{"compound": "[Cd(C₁₀H₁₂N₂O₈)(H₂O)]2- (solvent: water)", "system": "distorted pentagonal bipyramidal, singlet, ligand bound by 2 amine N and 4 carboxyl O; ligand, in any protonation state: ethylenediaminetetraacetate", "method": "ωB97M-V/SMD//B3LYP-D4 with no outer waters", "Wiberg bond order, Cd–carboxyl O (minimum)": 0.09, "maximum Cd–O(carboxyl) Wiberg bond index (WBI)": 0.11, "Wiberg bond index (WBI) for Cd–N(amine)": 0.09, "Wiberg bond index (WBI) of the Cd–water bond": 0.08}